L21 GdPd2In
functional: r²SCAN
net moment: 1.81 μB/atom

CsCoF3 (cesium cobalt fluoride) (No. 194), (11-20) face, 6.2 Å thin film
functional: r2SCAN+SOC
electron affinity: 3.29 eV

MgGa intermetallic (No. 2)
functional: HSE03
calculated band gap: 0.00 eV

ordered Cd0.125Zn0.875O (No. 25), neutral O vacancy (site 2 of 5), 32-atom simulation cell, with respect to the elemental phases
functional: LDA
remark: doubtful: it includes the strain energy of another functional's geometry
defect formation energy: 4.38 eV

CoPtNi2Al2 intermetallic (No. 99), (110) face, 6.0 Å thin film
functional: r²SCAN
remark: doubtful
surface energy: 1.82 J/m2

ordered In0.8Ga0.2Te (No. 71)
functional: PET-MAD-S 1.6 (machine-learned potential)
remark: without LO-TO splitting
top optical phonon: 120 cm-1

M'-DyTaO4(010) surface, 5.4 Å thin film
functional: GGA-PBEsol
remark: not the ground state
largest spin moment on one atom: 4.822 μB

Au8Ag3In2 intermetallic (No. 65)
functional: GGA-PBEsol
bulk modulus: 116 GPa

La2Pt3AuAl4 intermetallic (No. 115), neutral Au vacancy, supercell of 40 atoms
functional: r²SCAN
density of states within about 0.4 eV of the Fermi level: 0.641 states/eV per atom

CaMnIn4S8 (R3m), Ga substituting for In (4-fold site), 1 in 8
functional: HSE06
remark: not the ground state
density of states within about 0.4 eV of the Fermi level: 0.026 states/eV per atom
spin polarisation near the Fermi level: 97.95 %
net spin moment of the cell: 10 μB
largest spin moment on one atom: 4.551 μB

PoI4 (No. 2), Se-for-I substitution (2-fold site), 1 in every 24 substituted
functional: DD-r2SCANH
calculated gap between filled and empty levels: 1.580 eV
net spin moment of the cell: 1 μB
largest spin moment on one atom: 0.431 μB

Hg3S2Se(010) surface (No. 36), 10.9 Å thin film
functional: r²SCAN
ionization energy: 5.68 eV